Computed values

IGZO (InGaZnO4) (P2/m), Li–Zn complex (LiZn–ZnGa), Ga and Zn ordered in rows, charge -1, spin 1/2, about C1 symmetry, nucleus: O with 1 Li at 1.95 Å and 3 In at 2.12 to 2.14 Å, 2.81 Å from the atom with the most spin by HSE06 hybrid DFT -> a_iso(¹⁷O) -7.70 MHz, anisotropic ¹⁷O hyperfine coupling constant b (A∥ = a + 2b) -5.37 MHz, ¹⁷O quadrupolar coupling constant CQ 2.83 MHz, asymmetry parameter η 0.16, site spin magnetisation (Voronoi-cell integration) 0.029 electrons, atomic s spin population ρs (PAW sphere) 0.001 electrons
α-cristobalite SiO2(101) with a single-silanol density of 4.9 nm⁻², band of the C-C stretch of CH bonded to two C and Hf (the lower in wavenumber of 2 such; one mode per cell) at the reacting site after the step O-Hf(C5H5)(NMe2)(OH)* + H2O → O-Hf(C5H5)(OH)2* + HNMe2 (earlier: HfCp(NMe2)3 binds at O-H and loses NMe2 as HNMe2, then H2O replaces the grafted group's NMe2 with OH, releasing HNMe2), 1.6 nm² cell by DFT (PBEsol) (remark: not checked against measurements; the product may have lower forms) -> IR intensity per cell from the dynamic dipole normal to the surface 0.2 km/mol
HCOOH* dissociation to COOH* + H* on CO/Ru(10-15) with 8.9 CO species/nm², 1.35 nm² cell by r2SCAN+rVV10//rev-vdW-DF2 (remark: the same calculation in rev-vdW-DF2 missed its lab check on clean surfaces' barriers; the barrier may be too high, as the path starts above the reactants' lowest state; the layer rearranges into a higher form than its reference, and a lower one may exist; the search may have missed a lower arrangement of the layer; any barrier to entering the layer is left out) -> ETS relative to the gas-phase reactant -0.75 eV
reaction Cu(hfac)(cod)* → Cu(hfac)* + cod* on Al-terminated θ-CuAl2(001) precovered with 3.8 C2H5 per nm², 1.83 nm² cell, cod: 1,5-cyclooctadiene, hfac: hexafluoroacetylacetonate by optB88-vdW//rev-vdW-DF2 (remark: the same calculation in rev-vdW-DF2 missed its lab check on clean surfaces' barriers; the layer rearranges into a higher form than its reference, and a lower one may exist; an adsorbed state may be short-lived; it may split as it lands; the surface itself rearranges; further bonds break past the saddle) -> barrier height from the adsorbed reactant to the transition state 0.38 eV
F-terminated Si(100)-(2×1), one F per dimer atom, etch step Cl(g) → Cl (on its neighbour Si), with none of the surface's bonds parted (the first reaction of Cl• near the Si-Si back bond of (*Si)2SiF2; once the site has reacted with 1 F2), 1.18 nm² cell by rev-vdW-DF2//r2SCAN+rVV10 (remark: r2SCAN+rVV10 missed its lab check on barriers; a barrierless path may exist; a lower path may exist; another bond may react more easily; its electronic state is in doubt; semilocal DFT tends to lower or remove radicals' barriers; the etchant has already bound at the start; the path was followed in a higher electronic state; the saddle covers only part of the step; the saddle may be that of another motion) -> activation energy of the reverse reaction 0.07 eV
amorphous In-Ga-Zn oxide (In:Ga:Zn = 3:2:1), O atom (neighbours Ga at 1.85 Å (which has 5 O), In at 2.09 Å (5 O), In at 2.12 Å (4 O); 2.53 Å from the defect) at an O vacancy holding one H (charge +1; as H on metal; the missing O was bonded to 2 In, 1 Ga and 1 Zn; nearest metals In at 2.0 Å, In at 2.1 Å, Ga at 2.7 Å, Zn at 2.9 Å and Zn at 3.0 Å) by HSE06 on r2SCAN geometries (remark: such values missed their lab check; a learned potential made the glass) -> electric quadrupole coupling constant C_Q of the O-17 nucleus 5.28 MHz, electric field gradient asymmetry parameter 0.05
F-terminated Si0.5Ge0.5(100)-(2×1) with one F per dimer atom, etch step F2(g) → F (on a further Ge) + F (on the site's neighbour Ge and a further Si), with the surface's Ge-Si parted (the first reaction of F2 near the Ge-Ge back bond of (*Ge)(*Si)(*SiF)GeF), near the site: one Ge that starts bonded to Si at 2.37, Ge at 2.43, Ge at 2.45 and Ge at 2.45 Å, 1.22 nm² cell by r2SCAN+rVV10 (remark: its k-points omit Γ, so the gap may be too wide; one random arrangement of the alloy) -> HOMO level of the slab before the etch step (E_vac = 0) -7.05 eV, LUMO level of the slab before the etch step (E_vac = 0) -5.64 eV
gaseous TeCl(NHMe), name: chloro(methylamido)tellurium by binary-encounter-Bethe (BEB) theory on G0W0 levels//ωB97X-D3(BJ) (remark: this method missed its lab check) -> maximum total electron-impact ionization cross section 14.6 Å²
a single W adatom on Ta(110) with Mn in a quarter of its top layer by RPBE (remark: the same calculation in r2SCAN+rVV10 missed its lab check on metal adatoms; the clean slab's structure differs between functionals; the added element's arrangement is assumed) -> adatom adsorption energy E_ads (gas-phase atom as zero, negative if bound) -6.288 eV
[Ti(C10H14N2O8)(H2O)2]2+ (solvent: water), dodecahedral, singlet, ligand bound by 2 amine N and 4 carboxyl O, protonated at carboxyl O ×2; ligand, in any protonation state: ethylenediaminetetraacetate by ωB97M-V/SMD//B3LYP-D4 with no outer waters -> highest occupied orbital eigenvalue εH -10.872 eV, E_LUMO (possibly a diffuse state) -1.374 eV, implicit-solvent free energy of solvation -899.3 kJ mol⁻¹, dipole moment about the center of mass 21.91 D
wurtzite gallium(III) nitride, Cd–Fe complex (CdGa–FeGa), in its lowest form at each charge by DD-r2SCAN (remark: the spin is unsure; not checked against measurements) -> relaxation volume for q = +1, EF at the VBM 8.9 Å3, relaxation volume for q = +1, EF at the CBM 14.9 Å3, slope of defect formation energy vs. (001) biaxial tensile strain, charge state +1, Fermi level at VBM -211 meV/%, strain sensitivity of the defect formation energy under [100] uniaxial tensile stress, signed minimum over orientations (q = +1, Fermi level at VBM) -88 meV/%, formation energy change per unit tensile strain under [100] uniaxial stress, highest value over orientations, q = +1, EF at the valence band maximum -62 meV/%
monoclinic hafnia (P2_1/c), In–Zr complex (InHf–ZrHf), charge 0, spin 1/2, about C1 symmetry, nucleus: O with 3 Hf at 2.16 to 2.25 Å and 1 In at 2.21 Å, 2.62 Å from the atom with the most spin by PBEsol on HSE06 geometries -> a_iso(¹⁷O) -0.23 MHz, anisotropic ¹⁷O hyperfine coupling constant b (A∥ = a + 2b) -3.93 MHz, ¹⁷O quadrupolar coupling constant CQ -1.25 MHz, site spin magnetisation (Voronoi-cell integration) 0.023 electrons
a-InGaO (In:Ga = 1:2), O atom (bonded to 2 In and 1 Ga; 3.97 Å from the defect) at interstitial H (charge -1; as H on metal; nearest metals In at 1.8 Å, In at 1.9 Å, Ga at 2.6 Å, Ga at 3.0 Å and Ga at 3.1 Å) by r2SCAN meta-GGA (remark: not checked against measurements; a learned potential made the glass; usually not the lowest form at this charge; includes a lasting rearrangement of the glass; without the cell's charged background, about 0.2 eV higher per unit of positive charge; with the core hole its sign may differ) -> initial-state contribution to the O 1s binding energy shift from the average over O atoms in the defect-free film 0.02 eV, initial-state chemical shift of the O 1s XPS binding energy from the same atom's defect-free value 0.02 eV
bare Ti(0001) substrate, ordered monolayer of the amine C8H19N (R-NH2 → RNH2*, R = octyl), 4.49 molecules per nm², 1 per cell by BEEF-vdW on rev-vdW-DF2 geometries (remark: this kind of calculation missed its lab check; r2SCAN+rVV10's magnetism here may be an artefact; such changes were mostly too negative; without spin, though the layer may be magnetic) -> Φ_coated − Φ_uncoated -2.67 eV
near-interface V_O–H complex for HfO2/SiO2 on Si(001), 0.1 Å into the amorphous SiO2 from interface 1, the upper (001) face of Si against SiO2 by HSE06 hybrid DFT (remark: one site in one model) -> net spin magnetic moment in charge state +1 0.00 Bohr magnetons, minimum bond length at the H atom (H–Si bond), charge state +1 1.657 angstrom, IAO partial charge on H (charge state +1) -0.18 e
a Ge dangling bond (backed by two Si and one Ge) with added NH2 near the interface of SiO2 on relaxed Si0.5Ge0.5(001), 0.9 Å into the Si0.5Ge0.5 from interface 1 by r2SCAN meta-GGA (remark: one site in one model; the site was built around H, so may be tight; a lower structure may be missing; not checked against measurements) -> reaction energy for passivation exchanging atoms with gas-phase N2 and H2, Fermi level at mid-gap of Si0.5Ge0.5, exothermic negative -1.46 eV, passivation reaction energy (negative if exothermic) from NH3, releasing 1/2 H2, Fermi level at mid-gap of Si0.5Ge0.5 -0.47 eV
hafnon (hafnium orthosilicate), substitutional Ni impurity at the Hf site (NiHf), charge -2, spin 1, about C2v symmetry, nucleus: Si with 4 O at 1.61 to 1.64 Å, 3.45 Å from the atom with the most spin, mean of 2 alike by PBEsol on HSE06 geometries -> site spin magnetisation (Voronoi-cell integration) 0.003 electrons
a-InZnO (In:Zn = 1:5), O atom (neighbours Zn at 2.02 Å (which has 3 O), Zn at 2.05 Å (4 O), Zn at 2.08 Å (4 O), Zn at 2.11 Å (4 O), Zn at 2.17 Å (4 O); 2.75 Å from the defect) at an O vacancy (charge 0; the missing O was bonded to 4 Zn; nearest metals Zn at 1.7 Å, Zn at 1.8 Å, Zn at 1.9 Å, Zn at 2.1 Å and Zn at 3.2 Å) by LAK on r2SCAN geometries (remark: such values missed their lab check; a learned potential made the glass; it may ionize in a larger cell) -> electric quadrupole coupling constant C_Q of the O-17 nucleus 2.06 MHz, electric field gradient asymmetry parameter 0.38
short-circuited CoSi2(001)/Hf0.5Zr0.5O2(001)/CoSi2(001) capacitor with a ferroelectric Pca2_1 film and Si-terminated electrodes, 8 cation planes thick, ordered alloy, fluorite-type CoSi2 strained to fit the film, abrupt single-domain model, polarization counted from cubic fluorite, with 1 O removed for each outermost cation at its top interface, at the bottom electrode by r2SCAN+rVV10 (remark: this method missed its lab check; the electrode is strained by up to 5.1%; includes any change in the interface's bonding) -> effective charge-screening length l_eff -0.028 angstrom
a-InGaZnO (In:Ga:Zn = 3:1:1), In atom (bonded to 4 O; to 5 O without the defect; 2.29 Å from the defect) at interstitial H (charge -1; as a hydroxyl; nearest metals In at 2.3 Å, Zn at 2.3 Å, Zn at 2.6 Å, In at 2.7 Å and In at 2.8 Å) by LAK on r2SCAN geometries (remark: such values missed their lab check, which had only other elements; a learned potential made the glass; it may ionize in a larger cell; metals trap two of the electrons, and in HSE06 such forms are almost never as stable as charge +1) -> indium-115 quadrupolar coupling C_Q 387 MHz
wurtzite zinc(II) oxide, Cu–Li complex (Cu_Zn–Li_i), charge +1, C1 symmetry by r2SCAN meta-GGA -> shortest Li–O bond length at the defect 1.876 angstrom, net μ_spin 1 Bohr magnetons
a-InGaZnO (In:Ga:Zn = 2:1:3), Zn atom (bonded to 5 O; 3.33 Å from the defect) at an O vacancy (charge 0; the missing O was bonded to 1 In, 1 Ga and 2 Zn; nearest metals Zn at 1.6 Å, Zn at 1.6 Å, In at 2.0 Å, Ga at 2.3 Å and Zn at 3.3 Å) by r2SCAN meta-GGA (remark: such values missed their lab check; a learned potential made the glass) -> ⁶⁷Zn C_Q 15.6 MHz, electric field gradient asymmetry parameter 0.62
polar orthorhombic (Pca21) ZrO2 with Sc on 3.12% of the cation sites and H on 1.56% of the anion sites, stress-free, one quasi-random Zr31ScO63H cell by HSE06 on r2SCAN+rVV10 geometries (remark: not checked against measurements) -> computed E_gap (counting any defect levels) 5.46 eV
a-InGaZnO (In:Ga:Zn = 1:2:1), O atom (neighbours Ga at 1.77 Å (which has 3 O), Zn at 1.98 Å (4 O), In at 2.10 Å (5 O); 3.03 Å from the defect) at an O vacancy (charge 0; the missing O was bonded to 1 In and 2 Ga; nearest metals Ga at 1.6 Å, In at 1.9 Å, Ga at 2.4 Å, Zn at 2.8 Å and In at 3.6 Å) by r2SCAN ΔSCF (remark: not checked against measurements; a learned potential made the glass) -> O 1s core-level binding energy shift relative to the O average in the defect-free film 0.09 eV